Simulation summary

A neutral N vacancy (site 2 of 4) in HfZr2N3 (P-3m1) (36-atom cell, from the pure elements) was studied in MACE-MPA-0 (machine-learned potential), where its energy of formation equals 3.1 eV.